Formula & Symmetry & Method & Result \\
\hline
GdRu2B2 & Fddd, No. 70 & r2SCAN & saturation magnetic polarisation Js 1.14 T; spin polarization P at the Fermi energy 10 % \\
V2Se3 & C2/c, No. 15 & r2SCAN & saturation magnetic polarisation Js 0.47 T; spin polarization P at the Fermi energy 100 % \\
Eu2Au6Al3 & R-3c, No. 167 & r2SCAN & saturation magnetic polarisation Js 0.74 T; spin polarization P at the Fermi energy 37 % \\
LaFe2In & Pmma & r2SCAN & saturation magnetic polarisation Js 0.61 T; spin polarization P at the Fermi energy -26 % \\
TlMoCl5 & P-1, No. 2 & r2SCAN+U+rVV10 & saturation magnetic polarisation Js 0.13 T \\
Sc14HfNb & Amm2, No. 38 & r2SCAN & saturation magnetic polarisation Js 0.18 T; spin polarization P at the Fermi energy -7 % \\
Na2Cu2NpS4 & C2/m, No. 12 & r2SCAN & saturation magnetic polarisation Js 0.19 T \\
Tl2Fe2USe4 & C2/m, No. 12 & r2SCAN & saturation magnetic polarisation Js 0.20 T; spin polarization P at the Fermi energy -100 % \\
Rb2CoNp3O12 & R-3m, No. 166 & r2SCAN & saturation magnetic polarisation Js 0.079 T \\
Fe2Ni3Ir2 & C2/m, No. 12 & r2SCAN & saturation magnetic polarisation Js 1.19 T; spin polarization P at the Fermi energy -31 % \\
Na2Pa2PuSe6 & C2/m, No. 12 & r2SCAN+rVV10 & saturation magnetic polarisation Js 0.30 T; spin polarization P at the Fermi energy 100 % \\
Nb2F13 & P-1, No. 2 & r2SCAN+rVV10 & saturation magnetic polarisation Js 0.058 T \\